Fr2LiBiI6 (Fm-3m) was studied in r2SCAN+rVV10, where its E above hull equals 18 meV/atom, its volumetric mass density equals 5.49 g/cm³ and its ΔH_f (incl. SOC) equals -1.155 eV atom⁻¹. Within r2SCAN+U, SrCuW2O8 (P-1) is found to have an E above hull of 46 meV/atom and a volumetric mass density of 6.58 g/cm³.